DFT-r2SCAN predicts that Sn7Os3 (Im-3m, #229) has an interband contribution to ε2 at 0.5 eV of 58, an interband contribution to ε2 at 0.75 eV of 39, an interband contribution to ε2 at 1 eV of 32, an interband contribution to ε2 at 1.25 eV of 17, an interband contribution to ε2 at 1.5 eV of 8.8 and an interband contribution to ε2 at 2 eV of 8.1.
DFT-r2SCAN predicts that MoW5V6 (Immm, #71) has an interband contribution to ε2 at 0.5 eV of 35, an interband contribution to ε2 at 0.75 eV of 27, an interband contribution to ε2 at 1 eV of 27, an interband contribution to ε2 at 1.25 eV of 24, an interband contribution to ε2 at 1.5 eV of 25 and an interband contribution to ε2 at 2 eV of 25.
r2SCAN+rVV10 gives YCa6Se8 (Fm-3m, #225) an interband contribution to ε2 at 0.5 eV of 18, an interband contribution to ε2 at 0.75 eV of 3.5, an interband contribution to ε2 at 1 eV of 2.5, an interband contribution to ε2 at 1.25 eV of 1.4, an interband contribution to ε2 at 1.5 eV of 0.14 and an interband contribution to ε2 at 2 eV of 0.02.
DFT-r2SCAN gives Al3Ni3Zr2Sc (Amm2, #38) an interband contribution to ε2 at 3 eV of 17 and an interband contribution to ε2 at 5 eV of 8.3.
DFT-r2SCAN predicts that SnIrMg (F-43m, #216) has an interband contribution to ε2 at 0.5 eV of 9.8, an interband contribution to ε2 at 0.75 eV of 14, an interband contribution to ε2 at 1 eV of 28, an interband contribution to ε2 at 1.25 eV of 36, an interband contribution to ε2 at 1.5 eV of 16 and an interband contribution to ε2 at 2 eV of 12.
DFT-r2SCAN predicts that Sc2SbSe (P-6m2, #187) has an interband contribution to ε2 at 0.5 eV of 3.1, an interband contribution to ε2 at 0.75 eV of 8.6, an interband contribution to ε2 at 1 eV of 9.6, an interband contribution to ε2 at 1.25 eV of 9.2, an interband contribution to ε2 at 1.5 eV of 9.8 and an interband contribution to ε2 at 2 eV of 9.1.
DFT-r2SCAN predicts that Fe3Sc2Ge (P63/mmc, #194) has an interband contribution to ε2 at 3 eV of 14 and an interband contribution to ε2 at 5 eV of 10.
DFT-r2SCAN predicts that In5Ir (I4/mcm, #140) has an interband contribution to ε2 at 0.5 eV of 60, an interband contribution to ε2 at 0.75 eV of 41, an interband contribution to ε2 at 1 eV of 24, an interband contribution to ε2 at 1.25 eV of 21, an interband contribution to ε2 at 1.5 eV of 24 and an interband contribution to ε2 at 2 eV of 38.
DFT-r2SCAN predicts that Al4W2Sc (I4/mmm, #139) has an interband contribution to ε2 at 3 eV of 12 and an interband contribution to ε2 at 5 eV of 12.
r2SCAN+rVV10 predicts that In3HgF3 (P21/m, #11) has an interband contribution to ε2 at 3 eV of 9.7 and an interband contribution to ε2 at 5 eV of 3.7.
DFT-r2SCAN gives AuTiHf2C (P4/mmm, #123) an interband contribution to ε2 at 0.5 eV of 12, an interband contribution to ε2 at 0.75 eV of 12, an interband contribution to ε2 at 1 eV of 15, an interband contribution to ε2 at 1.25 eV of 19, an interband contribution to ε2 at 1.5 eV of 18 and an interband contribution to ε2 at 2 eV of 17.
DFT-r2SCAN gives GaTaRh2 (I4/mmm, #139) an interband contribution to ε2 at 3 eV of 23 and an interband contribution to ε2 at 5 eV of 16.